MnVP2 (space group Pmn21), (100) surface, 9.2 Å film by DFT-PBEsol (remark: doubtful) => workfunction 4.6 eV